First-principles data

Nb6W [C2/m]; r2SCAN+rVV10; calculated band gap: 0.00 eV
TeZn [F-43m], +1.2% strain applied along the [110] axis; PBEsol on HSE06 bands + spin-orbit coupling; directionally averaged electron mobility at 300 K: 1223 cm²/Vs; electron mobility μe in the loading direction at T = 300 K: 1235 cm²/Vs; average μe perpendicular to the stress direction at T = 300 K: 1217 cm²/Vs; orientation-averaged mobility of holes at 300 K: 161.6 cm²/Vs; hole mobility parallel to the applied stress at 300 K: 112.0 cm²/Vs; 300 K mobility of holes averaged over directions perpendicular to the stress: 186.3 cm²/Vs [measured: unstrained TeZn (F-43m): hole mobility = 100 cm²/(V s) (298 K); unstrained TeZn (zincblende, F-43m): electron mobility = 350 cm²/(V s) (298 K)]
AgI4Li3 [I-42m]; DFT (LDA); effective mass of electrons: 0.30 m_e
Y3Ru2In [P4/mmm], +2% biaxial strain in the (110) plane; DFT-HSE06; density of states within about 0.2 eV of the Fermi energy: 0.431 states/eV per atom; E(ε) − E(0): 7.212 meV atom⁻¹; average in-plane stress (σxx + σyy)/2 (tensile > 0): 2.495 GPa